DFT results

MoCo4Pt [F-43m] was studied in DFT (LDA), where its total magnetic moment per atom equals 0.41 μB per atom.

Within DFT-PBEsol, Fe3Co3Ni [I4mm] (biaxially strained by +2.4% in the (110) plane) is found to have a total magnetic moment per atom of 1.82 μB per atom.

Ni3Fe [Pmmn] (biaxially strained by -2% in the (001) plane) was studied in hybrid DFT (HSE06), where its total magnetic moment per atom equals 1.36 μB per atom. In the lab, unstrained Ni3Fe (Cu3Au type, Pm-3m) shows a saturation moment per atom of 1.2 μB (0 K, ordered state).

Within DFT-PBEsol, Co5Ni3Pt2 [Amm2] ([010], [001] shear strain component = +6.75%) is found to have a total magnetic moment per atom of 1.13 μB per atom.

Within DFT-PBEsol, MnTiF6 [Fm-3m] (-1% biaxial strain in the (111) plane) is found to have a total magnetic moment per atom of 0.62 μB per atom.

Mn2W5 [C2/m] was studied in DFT (LDA), where its total magnetic moment per atom equals 0.30 μB per atom.

Within hybrid DFT (HSE06), TaCr2AlC2 [P63/mmc] is found to have a total magnetic moment per atom of 0.76 μB per atom.

Within DFT-PBEsol, Co4Al3Ni [Immm] is found to have a total magnetic moment per atom of 0.57 μB per atom.

Within hybrid DFT (HSE06), Fe2Pd3Pt3 [Fmmm] is found to have a total magnetic moment per atom of 0.00 μB per atom.

Co5Ni [Cmmm] was studied in HSEsol, where its total magnetic moment per atom equals 1.72 μB per atom.

CoPd5 [Cmmm] (pressurized to 7.5 GPa) was studied in DFT-PBEsol, where its total magnetic moment per atom equals 0.61 μB per atom.

Within DFT (r2SCAN), Fe7Si [I4/mmm] is found to have a total magnetic moment per atom of 2.08 μB per atom.

CuCo3Al2 [P4/mmm] was studied in DFT (r2SCAN) (remark: doubtful: it relaxed to a cell whose proportions differ from the given one's by over 8%), where its total magnetic moment per atom equals 0.51 μB per atom.

Within vdW-DF-cx, TiMnTe4 [P-3m1] (+3% biaxial strain parallel to (0001), zero out-of-plane strain) is found to have a total magnetic moment per atom of 0.49 μB per atom.

Within DFT (r2SCAN), Zr4CrMn3 [P4/mmm] is found to have a total magnetic moment per atom of 1.12 μB per atom.

NpMn2 [Fd-3m] was studied in r2SCAN-L, where its total magnetic moment per atom equals 1.17 μB per atom. As measured, NpMn2 (cubic Laves phase (MgCu2 type), Fd-3m) has a saturation moment per atom of 0.13 μB (magnetization).

Within hybrid DFT (HSE06), VHfS4 [I-4] (ferromagnetic (110) sheets with alternating magnetization) is found to have a total magnetic moment per atom of 0.00 μB per atom.

NpCuPO [P4/nmm] (uniaxial [001] strain of +2.4%) was studied in PBEsol+SOC, where its total magnetic moment per atom equals 0.67 μB per atom.

TaNb2MoCo8 [P3m1] (pressurized to 5 GPa) was studied in DFT-PBEsol (remark: doubtful), where its total magnetic moment per atom equals 0.12 μB per atom.

Np2Pt2In [P4/mbm] was studied in DFT-PBEsol (remark: not the ground state), where its total magnetic moment per atom equals 1.47 μB per atom.

Within WC, TiNb3Co8 [P3m1] is found to have a total magnetic moment per atom of 0.18 μB per atom.

Pd2NiIn [P4/mmm] was studied in MS1, where its total magnetic moment per atom equals 0.21 μB per atom.

Within TPSS, HfTiF6 [Fm-3m] is found to have a total magnetic moment per atom of 0.25 μB per atom.

Within r2SCAN+D3(BJ), Hf2VS2Se4 [P-3m1] (uniaxially strained by +1.6% along [0001], zero transverse strain) is found to have a total magnetic moment per atom of 0.12 μB per atom.